Simulation summary

Calculations on the reaction HI* → H* + I* on Ir(111) precovered with 1.9 (MeCp) per nm² (cell cross-section 1.61 nm^2) with harmonic transition-state theory on rev-vdW-DF2 (remark: this method missed its lab check on clean surfaces' barriers; the saddle is mainly another motion than the bond's breaking) yield a log10 of the forward rate constant in s⁻¹ (200 °C) of 10.6, a log10 of the forward rate constant in s⁻¹ (300 °C) of 11.0, a log10 of the forward rate constant in s⁻¹ (400 °C) of 11.3 and a log10 of the backward rate constant in s⁻¹ (300 °C, per site at unit coverages) of -3.4.
With RPBE on r2SCAN geometries, we obtain for an Si atom occupying an Ta site in amorphous Ta50Si20N30 (sample mean, one value per site) (remark: not checked against measurements; a learned potential made the glass; some hops end in hardly any well; sites were chosen for an easy hop of the host's atom) a barrier to hop into a neighbouring Ta vacancy of 0.80 eV.